First-principles data

## non-crystalline Hf–Zr–Lu–Si–O–N (18.9 at.% Hf, 10.8 at.% Zr, 4.5 at.% Lu, 3 at.% Si, 44.6 at.% O and 18.2 at.% N)
r2SCAN+rVV10 results
remark: a learned potential made the glass; this method failed its lab check; its conductivities tend to be low
Allen-Feldman thermal conductivity at 300 K: 0.782 W/(m K)
thermal diffusivity at 300 K: 0.325 mm²/s

## a-NiWB (atomic ratio Ni:W:B = 50:17:33)
r²SCAN results
remark: a learned potential made the glass; not converged
thermopower at 300 K: 2.4 μV/K